DFT results

r2SCAN-D4//ωB97X-D3(BJ) gives the gas-phase dissociation dmp → CH2NMe2 + C2H4 (parent molecule: 3-dimethylaminopropyl radical) (remark: not checked against measurements) an energy required to break the bond at T = 0 K of 0.68 eV.
rev-vdW-DF2 predicts that solid-state Al(C₄H₁₀O)Cl₃ whose C₄H₁₀O unit is written CCOCC in SMILES (molecular solid, P21/c, 4 f.u. per primitive cell) (remark: this method missed its lab check on differences between like compounds) has a ΔE_ZPE (gas minus crystal) of -1.6 kJ mol⁻¹.
hybrid DFT (HSE06) gives the C_O defect in monoclinic zirconium(IV) oxide (charge +1, spin 1/2, on the O site with 3 Zr at a mean 2.09 Å, about C1 symmetry, nucleus: C with 1 O at 1.38 Å and 3 Zr at 2.28 to 2.50 Å, part of the defect and with the most spin) (remark: this charge is never the stable one) a smallest-magnitude principal value of the ¹³C hyperfine tensor of 3.85 MHz, a ¹³C hyperfine principal value A2 (intermediate in magnitude) of -5.06 MHz, an A(¹³C) principal value (largest in magnitude) of 173 MHz and a core polarisation term of the ¹³C isotropic HFCC of -67.9 MHz.
HSE06-D3(BJ)//r2SCAN+rVV10 predicts that the reaction H(g) + H* → H2(g) (abstraction by a radical) at a surface C atom at a step's edge on H-covered 4H-SiC(0001) with bilayer steps (2.62 nm² cell) (remark: r2SCAN+rVV10 missed its lab check on barriers) has an activation barrier from the adsorbed state of 0.30 eV, an ETS relative to separated reactants of 0.26 eV, a reverse barrier height with respect to the products in their adsorbed state of 0.38 eV and a ΔE‡_overall, largest rise from any state to a subsequent one, desorption step included of 0.30 eV.